Computed values

formula, symmetry, case, functional, result
BaB2GeO6, No. 148, -0.75% [0001] uniaxial strain, r2SCAN, cell parameter a 4.861 Å; lattice parameter c 17.14 Å; density 4.654 g cm⁻³; mean nearest-neighbor separation 1.560 Å; minimum first-shell distance around B 1.376 Å; largest B–ligand distance in the first coordination shell 1.376 Å
B6Sb5P, P31m, -, r2SCAN+D3(BJ), average electron effective mass 0.29 mₑ